First-principles data

HSE06 gives chromium on the germanium site (Cr(Ge)) in rutile germanium(IV) oxide in P4_2/mnm (most stable geometry for each charge state) (remark: the supercell may bias an open shell's anisotropy; not checked against measurements) a lowest principal value of the elastic dipole tensor for q = -1, E_F = E_VBM (positive = expansive) of 2.0 eV, an intermediate principal value of the force dipole tensor (elastic dipole, positive for dilation of the crystal) in the -1 charge state, E_F at the valence band top of 6.8 eV and a maximum principal elastic dipole, charge -1, E_F − E_VBM = 0 (positive for expansion) of 7.2 eV.